First-principles data

| formula | symmetry | system | method | distance between Pd and its nearest neighbor As in the +1 charge state [angstrom] | Pd displacement from the ideal lattice site, charge state +1 [angstrom] | distance between Pd and its nearest neighbor As in the 0 charge state [angstrom] | Pd displacement from the ideal lattice site, charge state 0 [angstrom] | distance between Pd and its nearest neighbor As in the -1 charge state [angstrom] | Pd displacement from the ideal lattice site, charge state -1 [angstrom] |
|---|---|---|---|---|---|---|---|---|---|
| ordered In0.75Al0.25As | P-43m | Pd substitutional on In, alloy with ordered site occupancies | DD-RSH-CAM | 2.44 | 0.09 | 2.42 | 0.28 | 2.46 | 0.02 |